{"formula": "GaW₄C₂As", "sg": "P6̄m2", "xc": "SOGGA", "energy of formation [eV/atom]": 0.07}
{"formula": "GaMnSi", "sg": "I4/mmm", "xc": "SevenNet-0 (machine-learned potential)", "shear modulus (Hill average) [GPa]": 48.87, "Young's modulus (Hill average) [GPa]": 133.4, "elastic constant C11 [GPa]": 216.4, "elastic constant C12 [GPa]": 123.8, "elastic constant C13 [GPa]": 145.7, "elastic constant C33 [GPa]": 227.0}
{"formula": "TiNi", "sg": "P2₁/m", "xc": "MS-PBEl", "density of states within about 0.2 eV of the Fermi level [states/eV per atom]": 0.561, "mean Fermi velocity [10⁵ m/s]": 2.617}
{"formula": "Ir₄YMg", "sg": "F4̄3m", "xc": "PBEsol", "volume [Å³/atom]": 16.9}
{"formula": "InNaI₄", "sg": "I4̄", "xc": "LDA", "remark": "doubtful: it relaxed to a cell whose proportions differ from the given one's by over 8%", "mean electron mass [m_e]": 0.48}
{"formula": "HgCd₂S₂Te", "sg": "Imm2", "xc": "Stillinger-Weber (force field)", "bulk modulus [GPa]": 54}
{"formula": "BaCN₂", "sg": "R3̄m", "case": "+1% biaxial strain in the (0001) plane", "xc": "PBEsol", "volume [Å³/atom]": 20.3}
{"formula": "VMo₂C₂", "sg": "R3̄m", "case": "on the lattice of Ta2VC2", "xc": "r2SCAN", "mean distance to the nearest neighbour [Å]": 2.127, "mean distance from the Mo site to its 3 nearest neighbours [Å]": 2.118}
{"formula": "FeSi", "sg": "Pm3̄m", "case": "+1% biaxial strain in the (110) plane", "xc": "r2SCAN", "lowest optical phonon at the zone centre (negative if imaginary) [cm⁻¹]": 306.6}
{"formula": "Pt₄CoFeTa₂", "sg": "Cmmm", "xc": "vdW-DF-cx", "remark": "doubtful: it includes the strain energy of another functional's geometry", "energy of formation [eV/atom]": -0.57}
{"formula": "Al₂CaTe₄", "sg": "P4/nbm", "xc": "PBEsol", "remark": "doubtful", "mean electronic relative permittivity": 8.779, "long-wavelength refractive index (mean over directions)": 2.963}
{"formula": "AlGaB₂As₄", "sg": "Amm2", "xc": "r2SCAN", "volume [Å³/atom]": 18.1}
{"formula": "SnZnHf₄N₂", "sg": "P6̄m2", "xc": "vdW-DF3-opt2", "density of states within about 0.2 eV of the Fermi level [states/eV per atom]": 0.337}
{"formula": "TaNiGa", "sg": "P-6m2", "xc": "PBEsol", "lowest optical phonon at the zone centre (negative if imaginary) [cm⁻¹]": 104.0}
{"formula": "In₄Ag₄TiZr₃", "sg": "P4̄3m", "xc": "SG4", "shear modulus (Hill average) [GPa]": 38.81, "Young's modulus (Hill average) [GPa]": 103.3, "highest zone-centre vibration of the computed cell [cm⁻¹]": 208.5, "energy of mixing from ZrAgIn and TiAgIn in the F-43m structure [meV/atom]": 6.528, "Poisson's ratio (Hill average)": 0.331, "longitudinal speed of sound in a polycrystal [km/s]": 4.452}
{"formula": "CuScOTe", "sg": "P4/nmm", "xc": "PET-OMat-S (machine-learned potential)", "shear modulus (Hill average) [GPa]": 25.35, "Young's modulus (Hill average) [GPa]": 68.36, "elastic constant C11 [GPa]": 146.0, "elastic constant C12 [GPa]": 51.64, "elastic constant C13 [GPa]": 41.78, "elastic constant C33 [GPa]": 119.2}
{"formula": "CuCaO₂", "sg": "Cmmm", "xc": "HSE06", "volume [Å³/atom]": 11.7}
{"formula": "Ga₂Ir₄ZrHf", "sg": "Cmmm", "xc": "vdW-DF-cx", "remark": "doubtful: it includes the strain energy of another functional's geometry", "energy of formation [eV/atom]": -0.81}
{"formula": "Al₃Cu₂Ru", "sg": "P3̄m1", "xc": "BLYP", "volume [Å³/atom]": 13.9}
{"formula": "GaAgSr", "sg": "Imm2", "xc": "r2SCAN", "energy of formation [eV/atom]": -0.43}
{"formula": "Ta₄CN", "sg": "P3̄m1", "xc": "SevenNet-l3i5 (machine-learned potential)", "bulk modulus [GPa]": 263}
{"formula": "Ca₄ClF₇", "sg": "Pm", "xc": "r2SCAN", "static permittivity": 8.0}
{"formula": "Nb₅Si", "sg": "Cmmm", "case": "on the lattice of Nb5Ga", "xc": "PBEsol", "density of states within about 0.2 eV of the Fermi level [states/eV per atom]": 0.915}
{"formula": "MgCdO2", "sg": "R-3m", "case": "+2.4% biaxial strain in the (0001) plane", "xc": "PBEsol", "lowest optical phonon at the zone centre (negative if imaginary) [cm⁻¹]": 152.7, "mean lattice thermal conductivity at 300 K [W/(m K)]": 5.636, "lattice thermal conductivity across the c axis at 300 K [W/(m K)]": 5.737, "lattice thermal conductivity along the c axis at 300 K [W/(m K)]": 5.435, "mean lattice thermal conductivity at 300 K with a single isotope of each element [W/(m K)]": 5.730}